r²SCAN gives CdZn₇Se₂Te₆ [Pmm2] (+0.8% isotropic strain within the (010) plane) a calculated band-gap energy of 1.4 eV.

r2SCAN+SOC predicts that Ge2Sn3Si2C [Amm2] has a calculated band-gap energy of 0.0 eV.

HSE06 predicts that CdHgIn₂F₁₀ [P1̄] has a calculated band-gap energy of 4.2 eV.

r2SCAN+rVV10 predicts that LaNiAl₄Ge₂ [R3̄m] (+2% equibiaxial strain in (0001), other strain components zero) has a calculated band-gap energy of 0.0 eV.

HSE06 predicts that Ru₂PtAg [Pmmm] has a calculated band-gap energy of 0.0 eV.

PBEsol gives Fr₂Rb₂Ag₄Te₃Se [Cm] (remark: doubtful: the gap is so narrow that the bands may be crossed or inverted) a calculated band-gap energy of 0.1 eV.

r2SCAN+rVV10 predicts that Nb₄Co [Fmmm] has a calculated band-gap energy of 0.0 eV.

HSE06 gives Cd₂Hg₂SeS₂Te [Pm] (+2% [010] uniaxial strain, lateral dimensions fixed) a calculated band-gap energy of 0.3 eV.